Computed values

tetragonal yttrium oxychloride, neutral point defect Va(Y), relative to the pure elements, supercell of 24 atoms by DFT-PBEsol → formation energy 13.6 eV